Simulation summary

r2SCAN on HSE06 geometries predicts that Re at the Ga position in gallium nitride (GaN) (charge +1, spin 1/2, about Cs symmetry, nucleus: Ga with 4 N at 1.93 to 1.98 Å, 3.25 Å from the atom with the most spin, mean of 2 alike) (remark: the isotropic part lacks core polarization; in a test radical the isotropic part was over 25% off the all-electron value) has an A_iso(⁶⁹Ga) of -6.76 MHz and a Ga-69 dipolar hyperfine constant A_dip (A∥ = A_iso + 2A_dip) of -0.43 MHz.